DFT results

At the DFT-r2SCAN level, As3GaIn2 (Pm) shows a computed energy gap between occupied and unoccupied states of 0.192 eV.

At the DFT-PBEsol level, neutral C in an interstitial position in Fe3Sn7 (Im-3m) (simulation box of 40 atoms) shows a computed energy gap between occupied and unoccupied states of 0.000 eV.

According to DFT-PBEsol, a neutral Cd vacancy in CdHg2S3 (I-4m2) (30-atom cell) has a computed energy gap between occupied and unoccupied states of 0.000 eV.

According to MS-B86bl, Sb incorporated on the Ge sublattice (next to 1 Se) in Ge4SeTe3 (Pmc2_1) (doped with 6.25% antimony) has a computed energy gap between occupied and unoccupied states of 0.000 eV.

At the DFT-HSE06 level, Mn incorporated on the Si sublattice in HP3-S2Si (1-in-8 replacement) shows a computed energy gap between occupied and unoccupied states of 0.000 eV, a total spin magnetic moment of the cell of 3 μB and a maximum atom-resolved spin moment of 3.581 μB.

At the DFT-HSE06 level, vanadium incorporated on the Zn sublattice in O3SiZn (Ibam) (1-in-8 replacement) shows a computed energy gap between occupied and unoccupied states of 1.504 eV, a total spin magnetic moment of the cell of 3 μB and a maximum atom-resolved spin moment of 2.268 μB.

According to DFT-HSE06, Pt substituting for Sn in Cu2ZnSnSe4 (I-42m) (1 in 4) has a computed energy gap between occupied and unoccupied states of 0.000 eV.

According to DFT (LDA), Na incorporated on the Hf sublattice in HfSe3 (P2_1/m) (doped with 12.5% sodium) has a computed energy gap between occupied and unoccupied states of 0.000 eV.

According to GW (G₀W₀@r2SCAN), neutral antisite Cu on the S sublattice in Cs2Cu2SSe (Amm2) (simulation box of 36 atoms) has a computed energy gap between occupied and unoccupied states of 1.583 eV.

According to DFT-HSE06, C incorporated on the N sublattice in willemite-II N4Si3 (1-in-16 replacement) has a computed energy gap between occupied and unoccupied states of 2.646 eV, a total spin magnetic moment of the cell of 1 μB and a maximum atom-resolved spin moment of 0.414 μB.

According to DFT-HSE06, Er incorporated on the In sublattice (site 2 of 2) in Al4AsIn2N5 (P3m1) (1-in-8 replacement) has a computed energy gap between occupied and unoccupied states of 0.000 eV and a maximum atom-resolved spin moment of 2.970 μB.

At the DFT (LDA) level, Ga23GeS12Se12 (P31m) shows a computed energy gap between occupied and unoccupied states of 0.000 eV.

According to r2SCAN+D3(BJ)-ATM, As4Ga4InN (R3m) has a computed energy gap between occupied and unoccupied states of 0.000 eV.

At the DFT-PBEsol level, Sn incorporated on the Ru sublattice in FeSi-type GeRu (1-in-16 replacement) shows a computed energy gap between occupied and unoccupied states of 0.000 eV.

At the DFT-PBEsol level, neutral antisite P on the N sublattice in Al2Ga2NP3 (R3m) (simulation box of 32 atoms) shows a computed energy gap between occupied and unoccupied states of 0.000 eV.

At the DFT-HSE06 level, neutral F in an interstitial position in Br6CrCs2K (Fm-3m) (simulation box of 30 atoms) shows a computed energy gap between occupied and unoccupied states of 1.599 eV, a total spin magnetic moment of the cell of 8 μB and a maximum atom-resolved spin moment of 2.985 μB.